DFT results

1. ZrTa2 (space group Fd-3m): MACE-MPA-0 (machine-learned potential) (remark: without LO-TO splitting) highest Γ-point phonon frequency 108 1/cm
2. GaVS2Se2 (space group P2/m), +1.8% shear strain between [010] and [100]: PBE+D3(BJ) DOS within ~0.2 eV of E_F 0.517 states/eV per atom, spin polarisation in the vicinity of the Fermi level 23.82 %, highest spin magnetic moment among all atomic sites 0.467 μ_B, E_strained − E_unstrained 0.220 meV atom⁻¹, τ 0.206 GPa